At the GGA-PBEsol level, a nickel atom occupying an aluminum lattice site (Ni_Al) in niobium aluminum carbide Nb3Al2C (No. 213) (1 in 8) shows a substitution energy of 0.0 eV.
According to PET-OMAD-S (machine-learned potential), a molybdenum atom occupying a titanium lattice site (Mo_Ti) in titanium gold hydride Ti3AuH3 (No. 223) (1 in 12) has a substitution energy of 1.1 eV.
At the HSE level, an indium atom occupying a zinc lattice site (In_Zn) (site 1 of 4) in Cd2Zn4S3Se3 (No. 6) (1 in 8) (remark: doubtful: it includes the strain energy of another functional's geometry) shows a substitution energy of 1.7 eV.
At the r2SCAN+SOC level, Al substituting for Si in LaV2Si2C (P4/mmm) (1 in 8) shows a substitution energy of 0.7 eV.
At the r²SCAN level, a magnesium atom occupying a sodium lattice site (Mg_Na) in sodium lanthanum osmium hydride NaLaOsH6 (No. 216) (1 in 8) shows a substitution energy of 1.5 eV.
At the PET-OMat-S (machine-learned potential) level, an antimony atom occupying a bismuth lattice site (Sb_Bi) (site 3 of 3) in BiTeO4 (No. 1) (1 in 8) shows a substitution energy of 0.0 eV.
According to r²SCAN, a tin atom occupying a germanium lattice site (Sn_Ge) (site 2 of 4) in tantalum vanadium germanide Ta5V5Ge6 (No. 38) (1 in 12) has a substitution energy of 1.6 eV.
At the MACE-MPA-0 (machine-learned potential) level, an arsenic atom occupying a gallium lattice site (As_Ga) in spinel zinc gallate (1 in 8) shows a substitution energy of 3.2 eV.
At the r2SCAN+rVV10 level, Nb substituting for Ti (site 2 of 3) in Ti5Cu3 (P4/mmm) (1 in 20) shows a substitution energy of 0.4 eV.
At the r²SCAN level, a platinum atom occupying a copper lattice site (Pt_Cu) in Sc-Ni-Cu compound ScNiCu (No. 107) (1 in 9) shows a substitution energy of -1.3 eV.
According to r2SCAN+rVV10, a zinc atom occupying a palladium lattice site (Zn_Pd) in Pd-Sn compound PdSn5 (No. 69) (1 in 4) (remark: doubtful) has a substitution energy of 1.3 eV.
According to vdW-DF-cx, an indium atom occupying a mercury lattice site (In_Hg) (site 1 of 3) in Cd3Hg3S5Se (No. 1) (1 in 9) (remark: doubtful: it includes the strain energy of another functional's geometry) has a substitution energy of -0.2 eV.
According to HSE, Sn substituting for Sb (5-fold site) in La2PtNi4Sb3 (C222) (1 in 9) has a substitution energy of 0.7 eV.
At the GGA-PBEsol level, a silicon atom occupying a carbon lattice site (Si_C) (site 2 of 2) in Hf5C3Sn2 (No. 12) (1 in 9) shows a substitution energy of 2.6 eV.
At the PET-OMat-S (machine-learned potential) level, a cadmium atom occupying an aluminum lattice site (Cd_Al) (site 2 of 7) in Al7P3As4 (No. 160) (1 in 21) shows a substitution energy of 1.4 eV.
At the rVV10 level, a copper atom occupying a germanium lattice site (Cu_Ge) in germanium difluoride (GeF2) (No. 19) (1 in 8) shows a substitution energy of 2.3 eV.
At the TM level, Hg substituting for Ga (5-fold site) in Ba2Zn4Ga3Ge (C222) (1 in 9) (remark: doubtful: it includes the strain energy of another functional's geometry) shows a substitution energy of 0.1 eV.
According to r²SCAN, a phosphorus atom occupying a germanium lattice site (P_Ge) (site 7 of 9) in ordered Sn0.25Ge0.5625Si0.1875 (No. 1) (1 in 18) (remark: doubtful) has a substitution energy of 0.3 eV.
According to HSE, a platinum atom occupying a copper lattice site (Pt_Cu) in niobium copper silicide Nb4CuSi (No. 124) (1 in 4) has a substitution energy of -1.8 eV.
At the GGA-PBEsol level, a platinum atom occupying a palladium lattice site (Pt_Pd) (5-fold site) in strontium palladium aluminum silicide Sr2Pd3AlSi4 (No. 21) (1 in 9) shows a substitution energy of -0.6 eV.
According to SevenNet-0+D3(BJ) (machine-learned potential), Ga substituting for Sn in HfSn3S7Se (R3m) (1 in 12) has a substitution energy of 0.0 eV.
According to SevenNet-0+D3(BJ) (machine-learned potential), Ga substituting for Zn in LiZnCl3 (Cmc21) (1 in 6) has a substitution energy of 0.1 eV.
According to r2SCAN+D3(BJ)-ATM, a tellurium atom occupying a copper lattice site (Te_Cu) in T′-lanthanum cuprate (No. 139) (1 in 5) has a substitution energy of 0.2 eV.
At the r2SCAN-L level, a tellurium atom occupying a phosphorus lattice site (Te_P) (6-fold site) in molybdenum phosphide Mo2P3 (No. 187) (1 in 21) (remark: doubtful: it includes the strain energy of another functional's geometry) shows a substitution energy of 3.1 eV.